Calculated properties

When a Ga atom (bonded to 4 O at 1.86 to 1.94 Å) in amorphous In-Ga-Zn-O (In:Ga:Zn = 1:1:2) (defect-free, quenched sample 3) is calculated with r2SCAN meta-GGA (remark: such values missed their lab check; a learned potential made the glass), the C_Q (e²qQ/h) of ⁷¹Ga is -15.5 MHz and the electric-field-gradient (EFG) asymmetry η is 0.33.
We ran PBE0-D3(BJ)/SMD//B3LYP-D4 on the aqueous cleavage of the Ge-O bond of Ge(OH)3-OGe(OH)3 (a cluster model of GeO2) by OH⁻ (3 further explicit waters, etchant at 1 mol/L, associative path) (remark: this method missed its lab check) and found that its activation free energy at 25 °C (largest rise from the reactants or any earlier minimum) is 36.3 kJ mol⁻¹ and its decadic logarithm of the Eyring–Polanyi rate per bond in s⁻¹ at 25 °C with etchant at 1 mol dm⁻³ is 6.4.
We ran HSE06 hybrid DFT on Ir_{Ge} in diamond-cubic Ge (remark: an unsure finite-size correction; unreliable, as a larger cell changes the relaxation energy greatly; this method missed its lab check on levels) and found that its average vibrational quantum for hole capture by a center of charge -1 is 19 meV.
We ran PBEsol on rescaled r²SCAN geometries on one oxygen atom captured by a single vacancy in Ag in Fm3̄m (O next to 4 Ag, including the vacancy's formation, O taken from H2O with release of H2) (remark: not checked against measurements) and found that its solution energy E_sol excluding zero-point energy is 3.20 eV and its heat of solution with the ZPE correction calculated in r2SCAN is 2.94 eV.
We ran r²SCAN+rVV10 on rescaled r²SCAN geometries on Nᵢ in RuAl in Pm3̄m (most stable site, N next to 2 Al and 4 Ru, N taken from NH3 with release of H2) (remark: not checked against measurements) and found that its solution energy E_sol excluding zero-point energy is 1.32 eV and its heat of solution with the ZPE correction calculated in r2SCAN is 0.91 eV.
When bis(ethylbenzene)molybdenum adsorbed on a full inhibitor layer of butanal (bound by butanal → C4H7O* + ½ H2; 5.9 per nm²) on clean Mo(110) (1.54 nm² cell, gas at 10 Pa) is calculated with transition-state theory on rev-vdW-DF2//r²SCAN+rVV10 (remark: not checked against measurements; with estimated vibrations), the log10(θ) at adsorption-desorption equilibrium for the intact molecule, 250 °C, reactions ignored is -9.9.
We ran r²SCAN molecular dynamics on one impact of a neutral 14.3 eV Xe atom on clean Pt(111) (incident at 45° from the normal, on a line that passes 0.97 Å from Pt at the top and 1.34 Å from Pt at the top, slab at 0 K, depths below the host's highest atom, negative above it) (remark: one trajectory, not a mean) and found that its kinetic energy carried by the projectile 90.3 fs into the trajectory is 7.30 eV, its kinetic energy carried by the projectile 94.3 fs into the trajectory is 6.00 eV, its kinetic energy carried by the projectile 133.7 fs into the trajectory is 6.70 eV, its kinetic energy carried by the projectile 174.4 fs into the trajectory is 7.13 eV, its kinetic energy carried by the projectile 234.7 fs into the trajectory is 7.05 eV and its kinetic energy carried by the projectile 275.2 fs into the trajectory is 7.00 eV.
When an O atom (bonded to 4 Ga at 1.88 to 2.15 Å) in amorphous form of Ga₂O₃ (defect-free, quenched sample 3) is calculated with LAK on r²SCAN geometries (remark: such values missed their lab check; a learned potential made the glass), the electric quadrupole coupling constant C_Q of the O-17 nucleus is 2.97 MHz.
We ran rev-vdW-DF2//r²SCAN+rVV10 on the reaction Ru(tmm)(CO)3 → Ru(tmm)(CO)2* + CO (Ru(tmm)(CO)3 = tricarbonyl(trimethylenemethane)ruthenium) at a full inhibitor layer of (dimethylamino)trimethylsilane (bound by SiMe3(NMe2) + H* → SiC3H9* + C2H7N; 2.8 per nm²) on Cu₂O(100) surface bearing 5.6 bridging OH groups per nm², representing the native oxide of copper (1.43 nm² cell) (remark: not checked against measurements; from a constrained structure, not a true saddle) and found that its saddle-point energy relative to the isolated reactants is 3.73 eV, its Ea from the adsorbed state is 4.00 eV and its change in transition-state energy on inhibition, inhibited minus uninhibited, most favourable site on each surface is 2.81 eV.
When the etch step (*Si)(*SiH)2SiH + H2(g) → (*SiH)2SiH2 + *SiH (H2 breaking the Si-Si back bond) on hydrogen-terminated silicon (110) with one Si-H bond per top-layer atom (1.25 nm² cell) is calculated with HSE06-D3(BJ)//r²SCAN+rVV10 (remark: r2SCAN+rVV10 missed its lab check on barriers), the energy barrier from the adsorbed reactants to the transition state is 2.70 eV, the ΔETS vs. isolated reactants is 2.65 eV and the reverse barrier height is 2.20 eV.
When a Ga atom (bonded to 4 O; 3.81 Å from the defect) at interstitial H (charge -1; as a hydroxyl; nearest metals Ga at 2.4 Å, In at 2.7 Å, In at 2.7 Å, In at 2.8 Å and In at 2.8 Å) in amorphous In-Ga-Zn-O (In:Ga:Zn = 2:1:1) is calculated with r2SCAN meta-GGA (remark: not checked against measurements; a learned potential made the glass; metals trap two of the electrons, and in HSE06 such forms are almost never as stable as charge +1; without the cell's charged background, about 0.2 eV higher per unit of positive charge; with the core hole its sign may differ), the initial-state Ga 1s binding energy relative to the average for gallium in the defect-free film is 0.13 eV and the ΔEB(Ga 1s, initial state) with respect to the same site in the defect-free cell is -0.06 eV.
We ran ωB97M-V//ωB97X-D3(BJ) on the dissociation of gas-phase IrF₃(NH₂)⁺ into IrF₂(NH₂)⁺ and F (remark: not checked against measurements; a ground state's spin is unsure; spin-contaminated) and found that its 0 K dissociation energy is 2.27 eV.